Calculated properties

potassium copper sulfide K4Cu4S5 (Cmmm); r2SCAN meta-GGA; magnetic moment 0.00 μB per atom
Ga2AgS3I (Cm); r2SCAN+rVV10; magnetic moment 0.00 μB per atom
manganese iron nitride MnFe2N (C2221); r2SCAN meta-GGA; magnetic moment 0.00 μB per atom
rhombohedral cadmium metastannate; r2SCAN+U; magnetic moment 0.00 μB per atom
magnesium iridium oxide MgIr2O6 (P42/mnm); r2SCAN meta-GGA; magnetic moment 0.00 μB per atom
magnesium manganese carbide MgMn3C (P4mm); r2SCAN meta-GGA; magnetic moment 0.00 μB per atom
cesium silver bismuth chloride (P4/mmm); HSEsol; magnetic moment 0.00 μB per atom
Cs2FeCrBr6 (Cc); r2SCAN+U+rVV10; magnetic moment 0.00 μB per atom